According to RPBE on r2SCAN geometries, In diffusing by the vacancy mechanism in tetragonal Ti₂N (dititanium nitride) in P4₂/mnm, #136 (substitutional on the Ti site, paired with V_Ti) (remark: not checked against measurements; the host rearranges differently round the pair and the lone vacancy) has an Eb(solute–vacancy), with Eb > 0 for attraction of 1.08 eV. According to transition-state theory on PBEsol with r2SCAN+rVV10's prefactor, a single In adatom at an A step (with a square microfacet) of Ag(111) (remark: the same calculation in r2SCAN+rVV10 missed its lab check on barriers; the prefactor is assumed, and may be tenfold off) has a single-path rate of adatom descent at the step via atomic exchange at 25 °C of 1.1e+08 s⁻¹, a single-path rate of adatom descent at the step via atomic exchange at 100 °C of 6.8e+08 s⁻¹, a single-path rate of adatom descent at the step via atomic exchange at 250 °C of 5.4e+09 s⁻¹ and a single-path rate of adatom descent at the step via atomic exchange at 400 °C of 1.7e+10 s⁻¹. According to r2SCAN, an O atom (bonded to 2 In and 2 Zn; 3.35 Å from the defect) at an O vacancy holding one H (charge -1; as H on metal; the missing O was bonded to 3 In and 2 Zn; nearest metals In at 1.8 Å, Zn at 2.1 Å, In at 2.3 Å, In at 2.8 Å and Zn at 2.9 Å) in amorphous In-Zn oxide (In:Zn = 1:2) (remark: not checked against measurements; a learned potential made the glass; it may ionize in a larger cell; metals trap two of the electrons, and in HSE06 such forms are almost never as stable as charge +1; without the cell's charged background, about 0.2 eV higher per unit of positive charge; with the core hole its sign may differ) has an O 1s XPS binding energy shift (initial-state approximation) referenced to the mean of all O sites in the defect-free film of 0.23 eV and an initial-state oxygen 1s core-electron binding energy minus that of the same atom without the defect of 0.27 eV. At the HSE06 level, the Na_Cu defect in cubic Cu₂O (dicopper oxide) in Pn3̄m, #224 (most stable geometry for each charge state) (remark: not checked against measurements) shows a ΔE^f (q = 0, hydrostatic, ΔV/V0 = -1.5%) of 81 meV, a ΔE^f (q = 0, hydrostatic, ΔV/V0 = +1.5%) of -82 meV, a change in defect formation energy at -2% biaxial strain in the (001) plane, most favorable orientation, charge state 0 of 28 meV, a change in defect formation energy at +2% biaxial strain in the (001) plane, most favorable orientation, charge state 0 of -39 meV, an E_form(ε = -1%) − E_form(ε = 0), uniaxial σ ∥ [110], q = 0, lowest-energy orientation of -5 meV and an E_form(ε = +1%) − E_form(ε = 0), uniaxial σ ∥ [110], q = 0, lowest-energy orientation of -16 meV.